With r2SCAN+rVV10, we obtain for a Si atom (in H2ISi; bonded to 2 H and I, and to O of the surface) of reacted SiH2I2 (split into H2ISi (on O) and I (on In)) on pristine bixbyite-type In2O3(111) (coverage 0.56 × 10¹⁴ cm⁻²) (remark: other products may be lower) a bond length Si-H of 1.47 Å, a bond length Si-I of 2.54 Å, a bond length Si-O (to the surface) of 1.62 Å and a height above the adsorbate-free surface's top heavy atom of 1.7 Å. Calculations on gaseous AsMe2(OiPr) (name: isopropoxydimethylarsine) with binary-encounter-Bethe (BEB) theory on G0W0 levels//ωB97X-D3(BJ) (remark: not checked against measurements) yield a total electron-impact ionization cross section at 70 eV of 21.2 Å², a total electron-impact ionization cross section at 100 eV of 20.5 Å², a total electron-impact ionization cross section at 200 eV of 16.1 Å², a total electron-impact ionization cross section at 500 eV of 9.35 Å² and a total electron-impact ionization cross section at 1000 eV of 5.64 Å².